Calculated properties

r2SCAN+rVV10 run on TeSeO [R-3m] finished: volume = 20.0 Å³/atom
r2SCAN+rVV10 run on Ti2SiS5 [P-1] finished: net magnetic moment = 0.00 μB/atom